Simulation summary

When a surface Ru atom (bonded to 9 Ru, and to O and C of the adsorbate; level with the adsorbate-free surface's top heavy atom; one of 3 alike) beside intact adsorbed tricarbonyl(2,3-dimethylbutadiene)ruthenium on bare Ru(0001) slab (adsorption density 0.99 nm⁻²) is calculated with r²SCAN ΔSCF on r²SCAN+rVV10 geometries (remark: its lab check passed, but had no case like this; at best metastable, as a reacted form is lower), the Ru 3d5/2 core-electron binding energy (CEBE) from EF on a scale anchored to one measured line is 279.94 eV, the Ru 3d5/2 chemical shift referenced to the substrate's own Ru 3d5/2 line is -0.05 eV, the Ru 3d5/2 CLS in the initial-state approximation, relative to the substrate peak is -0.06 eV and the final-state contribution to the Ru 3d5/2 core-level shift relative to the substrate peak is 0.01 eV.